Simulation summary

PBEsol run on MoRu2 (space group P-6m2, hexagonal) finished: ρ(300 K) = 17 μΩ-cm
r2SCAN run on WNb2C3 (space group Amm2, orthorhombic) finished: ρ(300 K) = 63 μΩ-cm
r2SCAN run on HfRu2In (space group Fm-3m) finished: ρ(300 K) = 30 μΩ-cm
r2SCAN run on AgInSn (space group Ima2, orthorhombic) finished: ρ(300 K) = 23 μΩ-cm
r2SCAN run on Zr2HfC2N (space group P-3m1, trigonal), at the lattice parameters of Zr2NbC2N finished: ρ(300 K) = 10 μΩ-cm
PBEsol run on Sc3IrGa5 (space group P-62m, hexagonal) finished: ρ(300 K) = 27 μΩ-cm
r2SCAN run on Ru3CuAl4 (space group Pmmm, orthorhombic) finished: ρ(300 K) = 6 μΩ-cm
PBEsol run on CaZn2Cu4 (space group I4/mmm, tetragonal) finished: ρ(300 K) = 11 μΩ-cm
r2SCAN run on ordered W0.5Mo0.5Pt (space group Cmmm, orthorhombic) (remark: doubtful) finished: ρ(300 K) = 25 μΩ-cm
r2SCAN run on ZrTaW2Si2 (space group Fmm2, orthorhombic) finished: ρ(300 K) = 55 μΩ-cm
r2SCAN run on V2W2CN (space group I-4m2, tetragonal) finished: ρ(300 K) = 27 μΩ-cm
r2SCAN run on Heusler ZrAu2In (space group Fm-3m) finished: ρ(300 K) = 25 μΩ-cm
r2SCAN run on BaAuCu (space group P-6m2, hexagonal) finished: ρ(300 K) = 15 μΩ-cm
PBEsol run on Sr2ZnAl6 (space group C2/m, monoclinic), at the lattice parameters of Ca2ZnAl6 finished: ρ(300 K) = 18 μΩ-cm
r2SCAN run on ZrRu3B (space group Pm-3m, cubic), at the lattice parameters of TaRu3B finished: ρ(300 K) = 9 μΩ-cm
r2SCAN run on ordered NbAs0.5P0.5 (space group Imm2, orthorhombic) (remark: doubtful) finished: ρ(300 K) = 27 μΩ-cm
PBEsol run on TiAlN2 (space group I41/amd, tetragonal) finished: ρ(300 K) = 15 μΩ-cm
PBEsol run on SrCa4Mg (space group P4/mmm, tetragonal) finished: ρ(300 K) = 23 μΩ-cm
PBEsol run on SrPdRuGe2 (space group I-4m2), on the lattice of SrNiRuGe2 finished: ρ(300 K) = 17 μΩ-cm
r2SCAN run on Cu5Si (space group R32, rhombohedral) finished: ρ(300 K) = 8 μΩ-cm
PBEsol run on HfRuCoP2 (space group I-4m2) finished: ρ(300 K) = 32 μΩ-cm
PBEsol run on TiAlSi (space group Cmcm, orthorhombic) finished: ρ(300 K) = 15 μΩ-cm
PBEsol run on HfRhCuZn (space group I-4m2, tetragonal) finished: ρ(300 K) = 56 μΩ-cm
r2SCAN run on ordered Sr0.5Ca0.5Cd (space group Fm-3m, cubic) finished: ρ(300 K) = 17 μΩ-cm
r2SCAN run on HfVInC (space group P-3m1, trigonal), at the lattice parameters of TiVInC finished: ρ(300 K) = 55 μΩ-cm
r2SCAN run on TiWSi4 (space group F222, orthorhombic) finished: ρ(300 K) = 25 μΩ-cm
PBEsol run on Ta4Nb3 (space group R-3m) finished: ρ(300 K) = 16 μΩ-cm
PBEsol run on ZrNi2Cu (space group I4/mmm) finished: ρ(300 K) = 13 μΩ-cm
r2SCAN run on PtRh3 (space group Cmmm, orthorhombic) finished: ρ(300 K) = 7 μΩ-cm
PBEsol run on NbW3Ti2C3 (space group P3m1) finished: ρ(300 K) = 31 μΩ-cm
PBEsol run on ordered Sr0.5Ca1.5Zn (space group P4mm, tetragonal) finished: ρ(300 K) = 22 μΩ-cm
PBEsol run on ScZrZn (space group P4/nmm) finished: ρ(300 K) = 53 μΩ-cm